{"formula": "Ag3CuTeS", "sg": "P21", "case": "(110) slab", "xc": "r2SCAN+rVV10", "remark": "perhaps lowered by a distortion", "surface energy per unit area [J/m²]": 0.47}
{"formula": "KGdYCl4", "sg": "P1", "xc": "r2SCAN", "remark": "the magnetic order is undecided", "magnetization M [Bohr magnetons per atom]": 0.50}
{"formula": "Sc4Ge4NO2F27", "sg": "P1", "case": "start: HSE06", "xc": "derived from G0W0@HSE06", "G₀W₀ quasiparticle gap opening relative to HSE06 [eV]": 2.51}
{"formula": "NbVAsP", "sg": "P21/m", "xc": "r2SCAN", "volume per atom [Å^3/atom]": 16.1}